First-principles data

We ran PBEsol on Hf3SiO (Cmcm) and found that its V/N is 15.4 Å³/atom.